| Compound | System | Theory | Remark | Carbon 1s ionisation energy referred to the adsorbate-free surface's vacuum level after calibration against a single measured line [eV] |
|---|---|---|---|---|
| hydroxylated monoclinic HfO2(-111) surface (2.3 terminal OH/nm², 2.3 bridging OH/nm²) | C atom (bonded to 3 H and C) of intact adsorbed EtI, adsorbed at a surface density of 0.76 × 10¹⁴ per cm² | PBEsol ΔSCF on r2SCAN+rVV10 geometries | its lab check passed, but had no case like this | 290.10 |
| α-cristobalite SiO2(101) surface with 4.9 single silanol groups per nm² | C atom (in a molecule with no bond to the surface; bonded to 3 H and S) of intact adsorbed MeSO3H, adsorbed at a surface density of 0.61 × 10¹⁴ per cm² | PBEsol ΔSCF on r2SCAN+rVV10 geometries | its lab check passed, but had no case like this | 291.21 |
| hydroxylated bixbyite In2O3(111) surface with 3.4 bridging OH groups per nm² | C atom (in C6H6N; bonded to H and 2 C; one of 5 alike) of the adsorbed product of the step OH* + aniline → NHPh* + H2O, adsorbed at a surface density of 0.56 × 10¹⁴ per cm² | r2SCAN ΔSCF on r2SCAN+rVV10 geometries | the product may have lower forms | 288.54 |
| amorphous InGaZnO4 with a surface OH density of 6.9 nm⁻² | C atom (in C10H14InO4; bonded to H and 2 C; one of 2 alike) of the adsorbed product of the step O-H* + In(acac)3 → O-In(acac)2* + Hacac, adsorbed at a surface density of 0.86 × 10¹⁴ per cm² | HSE06 ΔSCF on r2SCAN+rVV10 geometries | its lab check passed, but had no case like this; one small patch, and a learned potential made the glass; the surface is metastable, as it has a lower form; the product may have lower forms | 288.87 |